bare tetragonal SrTiO3(001), TiO2-ended, ordered monolayer of the carboxylic acid C7H6O2 (R-COOH → RCOO* + H*, R = phenyl, H* on a surface anion), 3.3 molecules per nm², 1 per cell by optB88-vdW on rev-vdW-DF2 geometries (remark: not checked against measurements) => reaction energy per molecule relative to the uncoated surface and gas-phase molecules (negative = favorable) -2.69 eV
hydroxylated m-ZrO₂(-111), 4.5 bridging OH groups per nm², ordered monolayer of the silanetriol C4H12O3Si (O-H* + R-Si(OH)3 → O-Si(OH)2R* + H2O, R = butyl), 2.25 molecules per nm², 1 per cell by r2SCAN+rVV10 on rev-vdW-DF2 geometries (remark: not checked against measurements; the silanes aren't cross-linked; protons moved, so the layer isn't quite the equation's product; includes a rearrangement of the surface) => reaction energy per molecule relative to the uncoated surface and gas-phase molecules (negative = favorable) -1.86 eV